First-principles data

Compound	Space group	Case	Functional	Remark	Result
ferroelectric LiNbO₃	-	tin at the niobium position, in the growth that favours it most, with chemical potentials relative to the elements of -3.41 eV for Sn and -7.72 eV for Nb	r2SCAN with HSE06 band edges	not checked against measurements	charge-state +3 formation energy (EF at the VB maximum) -0.85 eV; charge-state +2 formation energy (EF at the VB maximum) 0.43 eV; charge-state +1 formation energy (EF at the VB maximum) 1.53 eV; charge-state -1 formation energy (EF at the VB maximum) 3.22 eV; defect formation energy at mid-gap 0.71 eV
β-Ga₂O₃	-	calcium at the gallium position, on the 4i site with 6 O neighbours at a mean 2.00 Å, in the growth that favours it most, with chemical potentials relative to the elements of -5.67 eV for Ca and -3.57 eV for Ga	r2SCAN with HSE06 band edges	not checked against measurements	charge-state +1 formation energy (EF at the VB maximum) 3.08 eV; charge-state -1 formation energy (EF at the VB maximum) 3.86 eV; defect formation energy at mid-gap 1.76 eV
zinc-blende SiC	-	cadmium at the silicon position, in the growth that favours it most, with chemical potentials relative to the elements of 0 eV for Cd and -0.59 eV for Si	r2SCAN with HSE06 band edges	not converged with the cell's size; not checked against measurements	charge-state 0 formation energy (EF at the VB maximum) 5.61 eV; charge-state -1 formation energy (EF at the VB maximum) 6.87 eV; charge-state -2 formation energy (EF at the VB maximum) 8.57 eV; defect formation energy at mid-gap 5.61 eV
alpha-Al2O3	R-3c	P on Al's site, in the growth that favours it most, with chemical potentials relative to the elements of 0 eV for P and -2.95 eV for Al	r2SCAN with HSE06 band edges	not checked against measurements	charge-state +2 formation energy (EF at the VB maximum) -4.55 eV; charge-state +1 formation energy (EF at the VB maximum) 0.36 eV; charge-state 0 formation energy (EF at the VB maximum) 4.94 eV; charge-state -1 formation energy (EF at the VB maximum) 10.99 eV; charge-state -2 formation energy (EF at the VB maximum) 17.39 eV; defect formation energy at mid-gap 3.56 eV